Computed values

Crystal & Symmetry & Functional & m$_{e}$* [m_e] \\
\hline
Pb$_{2}$InNpBr$_{8}$ & P2/m & r2SCAN+rVV10 & 45.00 \\
Cs$_{3}$MoF$_{7}$ & P4/mbm & r2SCAN+U & 23.00 \\
MnSnSbO$_{6}$ & C2/c & r2SCAN+U & 1.20 \\
Li$_{4}$TlSbO$_{6}$ & C2 & r2SCAN & 0.48 \\
RbAuS & Cmcm & r2SCAN+rVV10 & 0.47 \\
dicesium lithium chromicyanide & Fm$\bar{3}$m & r2SCAN & 2.10 \\
Tl2Sr3I8 & C2/m & r2SCAN+rVV10 & 0.67 \\
double perovskite La$_{2}$CoRuO$_{6}$ & - & r2SCAN+U & 5.40 \\
BaLaSb$_{2}$Te$_{6}$ & P2$_{1}$/c & r2SCAN+rVV10 & 0.21 \\
Sb$_{2}$OF$_{8}$ & P2/c & r2SCAN+rVV10 & 1.10 \\
SrCdMnF$_{6}$ & P4$_{2}$nm & r2SCAN+U & 0.55 \\
Ba4Te3F2 & C2/m & r2SCAN+rVV10 & 0.48 \\
Rb$_{3}$Na(TeO$_{3}$)$_{2}$ & P$\bar{3}$m1 & r2SCAN & 1.10 \\
gallium(I) chloride & C2/m & r2SCAN+rVV10 & 0.54 \\
Li$_{3}$CaVN$_{3}$ & R$\bar{3}$ & r2SCAN & 4.80 \\
Ba$_{2}$Cd$_{2}$O$_{2}$TeS & P3m1 & r2SCAN+rVV10 & 0.30 \\
RbHIBr & Pm & r2SCAN+rVV10 & 0.39 \\
Ba$_{3}$As$_{2}$S$_{8}$ & P2$_{1}$/c & r2SCAN+rVV10 & 0.72 \\
Ba3(Te2O5)(TeO3)Br2 & Pnma & r2SCAN & 4.60 \\
CaNiPtO$_{4}$ & Imma & r2SCAN+U & 1.40 \\
FrKTl$_{2}$Cl$_{8}$ & I$\bar{4}$ & r2SCAN+rVV10 & 0.83 \\
RbNa2Sn2Cl7 & Imm2 & r2SCAN+rVV10 & 0.83 \\
K$_{5}$CuO$_{2}$S & P4/mmm & r2SCAN+rVV10 & 1.30 \\
Rb$_{3}$Y$_{2}$PuSe$_{6}$ & C2/m & r2SCAN+rVV10 & 16.00 \\
bismuth tungsten oxide & Aea2 & r2SCAN & 1.70 \\
Cu2MgTiSe4 & I-42m & r2SCAN & 1.00 \\
ordered Cs$_{0.25}$Rb$_{0.75}$Cl & Cmmm & r2SCAN+rVV10 & 0.43 \\
Eu$_{2}$Co$_{3}$O$_{8}$ & C2/m & r2SCAN+U & 43.00 \\
Rb$_{3}$Mg$_{2}$PaO$_{6}$ & C2/m & r2SCAN & 12.00 \\
C11H20Cl3NO3 & P21 & r2SCAN+rVV10 & 41.00 \\
NH$_{4}$Li$_{2}$Be$_{2}$F$_{7}$ & Pnma & r2SCAN & 0.65 \\
SiS2 & P21/c & r2SCAN+rVV10 & 0.75 \\